Computed values

When the reaction [C5H13O2Si]* + HfCl4 → Cl* + [C5H13O2Si]HfCl3* at a full inhibitor layer of trimethoxy(propyl)silane (bound by Si(nPr)(OMe)3 + H* → SiC5H13O2* + CH4O; 2.3 per nm²), less one molecule per cell, on hydroxylated monoclinic ZrO2(-111), with 4.5 bridging OH per nm² (1.33 nm² cell) is calculated with rev-vdW-DF2//r²SCAN+rVV10 (remark: not checked against measurements), the apparent activation energy relative to the separated reactants is 0.38 eV and the energy barrier with respect to the adsorbed state is 3.10 eV.
When Nb on Mo's site beside O on S's site in free-standing monolayer 2H-MoS2 is calculated with rev-vdW-DF2 (remark: a lower bound, as the guest's own compounds aren't counted; not checked against measurements), the formation energy in the neutral charge state (Mo-rich, bcc Nb and O<sub>2</sub> gas as the Nb and O reservoirs) is -3.22 eV and the formation energy in the neutral charge state (S-rich, bcc Nb and O<sub>2</sub> gas as the Nb and O reservoirs) is -4.56 eV.
When isolated Sb atom on defective free-standing ML 1H-MoTe<sub>2</sub> (one V_Te, upper Te sublayer) (at the saddle point for penetration through the sheet) is calculated with r²SCAN+rVV10, the deformation energy of the sheet is 4.65 eV.
We ran PBEsol + Landauer transport on Sc at the (10-12)[1-210] symmetric tilt grain boundary in hcp Ru (substitutional solute on the Ru site, 1.46 atoms nm⁻²) (remark: the same calculation in r2SCAN missed its lab check on pure metals' clean boundaries; may not be converged) and found that its change in specific resistance relative to the clean grain boundary is 0.025 fΩ m², its ASR (area-specific resistance) is 0.569 fΩ m², its R̄ is 49.7 % and its Landauer conductance per unit area is 0.8727 ×10¹⁵ S/m².